Calculated properties

formula & space group & case & theory & result \\
\hline
Ga5AlP3As3 & P3m1 & Sn_Ga defect (site 1 of 5), 1 in 15 & r2SCAN meta-GGA & cell length a 3.957 Å; unit-cell parameter c 19.40 Å; average of the 4 shortest interatomic distances from the doping site 2.601 Å; relative change in volume per atom 1.888 % \\
RhPd2Cu5 & Fmmm & - & GGA-PBEsol & density of electronic states g(E) within roughly 0.4 eV on either side of the Fermi level 0.941 states/eV per atom \\